tetragonal Ba4Rh2Ag (space group I-42d, tetragonal), In replacing Ag (In_Ag), 1 in every 4 substituted by r²SCAN -> density of states within about 0.4 eV of the Fermi level 0.485 states/eV per atom
Y2AgSe (space group Cmcm), (110) surface, 11.7 Å film by r²SCAN -> work function 2.84 eV
Ca3Ni2Ga3 (space group C2/m) by r²SCAN -> volume 21.0 Å³/atom
trigonal ordered GaTe0.625S0.375 (space group P3m1, trigonal), N replacing S (N_S) (site 2 of 3), 1 in every 9 substituted by LDA (remark: doubtful: it includes the strain energy of another functional's geometry) -> substitution energy 2.33 eV
monoclinic WMoSTe3 (space group P21/m, monoclinic) by TPSS -> hole mass (harmonic mean over directions) 1.959 m_e
orthorhombic Pt3Ag7 (space group Pmm2, orthorhombic), (110) surface, 9.2 Å thick by GGA-PBEsol (remark: doubtful) -> density of states within about 0.2 eV of the Fermi level 0.541 states/eV per atom
Ti2Ni3CuAl2 (space group P3m1), Pd substituting for Ni (next to 3 Al, 1 Cu, 3 Ni and 4 Ti), 1 in 12 by GGA-PBEsol -> density of states within about 0.4 eV of the Fermi level 0.606 states/eV per atom
monoclinic AgCu4F8 (space group C2/m, monoclinic), neutral F vacancy (V_F) (site 1 of 3), 26-atom host supercell, chemical potentials taken from the elemental phases by BEEF-vdW (remark: doubtful: it includes the strain energy of another functional's geometry) -> formation energy 2.91 eV
chalcopyrite AgInSe2 (space group I-42d), Si substituting for In, 1 in 10 by optB86b-vdW (remark: doubtful: it includes the strain energy of another functional's geometry) -> substitution energy 1.18 eV
cubic BaPdP (space group P213, cubic), neutral Ba vacancy (V_Ba), 24-atom host supercell, chemical potentials taken from the elemental phases by PET-OMAD-S (machine-learned potential) -> formation energy 2.86 eV
monoclinic La3NOS2 (space group C2/m, monoclinic), (110) surface, 7.8 Å thick by vdW-DF (remark: doubtful: it includes the strain energy of another functional's geometry) -> surface energy 1.18 J/m2
In7GaP5As3 (space group P3m1) by HSE -> calculated widest gap near the Fermi level 0.880 eV, calculated gap between filled and empty levels 0.880 eV
CoNiSi (space group Pnma), (001) surface, 14.0 Å film by LDA -> calculated band gap 0.00 eV
tetragonal vanadium nitride (space group I41md, tetragonal), (110) surface, 5.6 Å thick by SevenNet-0 (machine-learned potential) -> surface energy 2.25 J/m2
rhombohedral Ba2In3GaO8 (space group R-3m, rhombohedral) by PBEsol+D3 (remark: doubtful) -> hole mass (harmonic mean over directions) 2.658 m_e
Ca2CoMoO6 (space group I4/m) by r²SCAN -> net magnetic moment 0.30 μB/atom
tetragonal MnAg3Se4 (space group I-42m, tetragonal) by MACE-MPA-0 (machine-learned potential) -> formation energy -0.17 eV/atom
tetragonal In4Al3N7 (space group I-4m2, tetragonal), Ti replacing In (Ti_In) (site 1 of 2), Ti doping level: 25% by HSE -> calculated widest gap near the Fermi level 2.132 eV, calculated gap between filled and empty levels 0.000 eV
monoclinic CsCu3STe (space group Cm, monoclinic) by r²SCAN -> lattice constant a 9.197 Å, lattice constant b 5.309 Å, lattice constant c 7.531 Å, density 4.364 g/cm³, mean distance to the nearest neighbour 2.445 Å, mean distance from Te to its 3 nearest neighbours 2.463 Å
tetragonal WMo8 (space group I4/mmm, tetragonal), neutral Mo vacancy (V_Mo) (next to 6 Mo and 2 W), W-rich case, periodic cell with 27 atoms by GGA-PBEsol (remark: doubtful) -> formation energy 3.25 eV
triclinic Ga5AlP2Sb4 (space group P1, triclinic), neutral Ga vacancy (V_Ga) (site 2 of 3), supercell size: 24 atoms by HSE -> calculated widest gap near the Fermi level 0.576 eV, calculated gap between filled and empty levels 0.000 eV
trigonal Ta3CrAl2C2 (space group P3m1, trigonal), neutral antisite Al on the Ta sublattice (Al_Ta) (site 3 of 3), 32-atom host supercell, chemical potentials taken from the elemental phases by LDA (remark: doubtful: it includes the strain energy of another functional's geometry) -> formation energy 1.65 eV
rhombohedral KRuO3 (space group R-3m, rhombohedral), (10-11) surface, 4.5 Å thick by PBEsol+DMFT -> largest lasting moment of a d shell in the paramagnet 0.743 μB, largest instantaneous moment of a d shell 1.654 μB
TaAl6, (101) slab, approximately 8 Å thick, {771} in cubic notation by HSEsol -> work function 4.03 eV
orthorhombic TaNiP (space group Pnma, orthorhombic), (010) surface, 3.6 Å thick by HISS+SOC (remark: doubtful: it includes the strain energy of another functional's geometry) -> surface energy 2.35 J/m2
Te (space group Pm-3m), (311) surface, 10.5 Å film by HSE12s+SOC (remark: doubtful: it includes the strain energy of another functional's geometry) -> surface energy 0.13 J/m2
tetragonal TaNbCrFe (space group P4mm, tetragonal), (110) surface, 6.5 Å thick by HISS (remark: doubtful: it includes the strain energy of another functional's geometry) -> surface energy 2.09 J/m2
Sn2Ge5Se2Te5 (space group Cm) by HSE -> calculated widest gap near the Fermi level 0.718 eV, calculated gap between filled and empty levels 0.718 eV
tetragonal Nb5Cu (space group P4/mmm, tetragonal), (110) surface, 4.7 Å thick by r²SCAN+SOC -> density of states within about 0.2 eV of the Fermi level 1.231 states/eV per atom
tetragonal Fe4Pt2Pd2GaSi2Ge (space group I4mm, tetragonal) by SCAN+rVV10 -> density of states within about 0.4 eV of the Fermi level 0.548 states/eV per atom, spin polarisation near the Fermi level -58.18 %, largest spin moment on one atom 2.416 μB
trigonal Ca2Pd6Sn (space group P-3m1, trigonal), (0001) surface, 6.0 Å thick by GGA-PBEsol -> calculated band gap 0.00 eV
L10 PtMn, Al replacing Pt (Al_Pt), 1 in every 16 substituted by GGA-PBEsol (remark: doubtful: the run may have ended in a false, metastable or unconverged electronic or spin state) -> density of states within about 0.4 eV of the Fermi level 0.549 states/eV per atom, largest spin moment on one atom 3.471 μB